With DFT-PBE, we obtain for the (11-20) surface of In2AlAsSb2 [P3m1] (9.0 Å film) an ionisation energy of 4.82 eV.
Calculations on the (10-10) surface plane of wurtzite indium mononitride (film 6.1 angstroms in thickness) with vdW-DF-C09 yield an ionisation energy of 5.21 eV.
Calculations on the (100) surface of Ga4AlN5 [I-4] (10.6 Å film) with DFT-PBEsol yield an ionisation energy of 5.81 eV.
With DFT-PBE, we obtain for the (010) surface plane of monoclinic ordered Sb2S1.5Te1.5 [C2/m] (film 4.1 angstroms in thickness) an ionisation energy of 5.22 eV.
With DFT-PBE, we obtain for the (111) surface plane of pyrite-type magnesium ditelluride [Pa-3] (film 12.3 angstroms in thickness) an ionisation energy of 5.58 eV.
Calculations on the (110) surface plane of CsCl-type rubidium bromide (film 14.4 angstroms in thickness) with PBE+D3 yield an ionisation energy of 5.27 eV.
With HSE03, we obtain for a free-standing 2D crystal of Sn3PtS2Se6 (remark: doubtful) an ionisation energy of 6.36 eV.
Calculations on the (010) surface plane of orthorhombic ordered Hf0.5Ti0.5O2 [P21212] (film 10.2 angstroms in thickness) with revPBE yield an ionisation energy of 6.46 eV.
With DFT (LDA), we obtain for a sheet of Bi2S3 an ionisation energy of 6.60 eV.
Calculations on the (010) surface of CsRbSiBrI5 [Imm2] (11.9 Å film) with MS2 yield an ionisation energy of 5.77 eV.
Calculations on a free-standing 2D crystal of trigonal ZrSSe [P3m1] (N = 2 layers) with PBE+D3(BJ) yield an ionisation energy of 5.72 eV.
With DFT (r2SCAN), we obtain for the (110) surface of zinc-blende GaN [F-43m] (8.0 Å film) an ionisation energy of 5.96 eV. As measured, GaN (P63mc) has an ionisation energy of 7.5 eV (p-type; sum of electron affinity and band gap).
With hybrid DFT (HSE06), we obtain for the (010) surface of ZrO2 [Pnma] (6.0 Å film) an ionisation energy of 8.49 eV.
Calculations on a sheet of P2S3 [P-1] (1 layer) with DFT (LDA) yield an ionisation energy of 5.81 eV.
With r2SCAN+D3(BJ), we obtain for a free-standing 2D crystal of trigonal ordered In0.5Ga0.5Se [P-3m1] (N = 3 layers) (remark: doubtful) an ionisation energy of 5.83 eV.
With rev-vdW-DF2, we obtain for a sheet of gamma-InSe [R3m] (3 layers) an ionisation energy of 5.65 eV.